{"formula": "Ta₆Si₅", "sg": "Ibam", "xc": "r²SCAN", "phonon-limited resistivity at 300 K along the best direction in r2SCAN [μΩ cm]": 69.05}
{"formula": "Ba₃GaSbO₇", "sg": "I4mm", "xc": "HSE06", "volume [Å³/atom]": 15.0}